First-principles data

Calculations on the initial uptake of MoCl5 after the inhibitor trimethoxy(propyl)silane (100 Pa; a layer with a one-molecule gap in each cell wherever it stays) on amorphous MoO3 with 4.1 OH per nm² (a model of molybdenum's native oxide) versus amorphous SiO2 with 4.1 OH per nm² (precursor at 10 Pa) with transition-state theory on r2SCAN+rVV10 (no better than guessing on published processes) (remark: this method missed its lab check on sticking probabilities; first steps on ideal surfaces, not a film's selectivity; one patch of a glass that a learned potential made; the limits are for a further step that takes 1 s or no time; the slab has a lower form; this approach missed its lab check on selectivity; uptake on SiO2 may be too low; uptake on oxidised Mo is rough) yield a lower bound on log₁₀(r_Mo,ox/r_SiO2) for oxidized Mo at 250 °C of -1.7, a lower bound on log₁₀(r_Mo,ox/r_SiO2) for oxidized Mo at 400 °C of -1.3, a lower bound on log₁₀(r_Mo,ox/r_SiO2) for oxidized Mo at 550 °C of -1.0, an upper bound of the log10 uptake-rate ratio of oxidised Mo to SiO2 at 250 °C of 1.0, an upper bound of the log10 uptake-rate ratio of oxidised Mo to SiO2 at 400 °C of 1.5 and an upper bound of the log10 uptake-rate ratio of oxidised Mo to SiO2 at 550 °C of 1.5.